- cubic Ti₆ZnGa in Pm3̄: r²SCAN electrical resistivity at 300 K 44.8 uOhm cm
- Ta4ZnGeC2 in P-6m2, on the lattice of V4ZnGeC2: GGA-PBEsol electrical resistivity at 300 K 27.3 uOhm cm